First-principles data

At the r2SCAN molecular dynamics level, one impact of a neutral 50 eV Ar atom on Mo(110) covered by a half-monolayer O adlayer in threefold hollows, (2×1) periodicity (incident along the normal, on a line that passes 0.97 Å from Mo 0.1 Å below the top and 1.70 Å from Mo at the top, slab at 0 K, depths below the host's highest atom, negative above it) (remark: one trajectory, not a mean) shows a kinetic energy of the projectile (at 23 fs) of 18.46 eV, a kinetic energy of the projectile (at 32.4 fs) of 8.79 eV, a kinetic energy of the projectile (at 60 fs) of 4.96 eV, a kinetic energy of the projectile (at 73.2 fs) of 5.13 eV, a kinetic energy of the projectile (at 86.1 fs) of 5.29 eV and a kinetic energy of the projectile (at 111.7 fs) of 5.39 eV.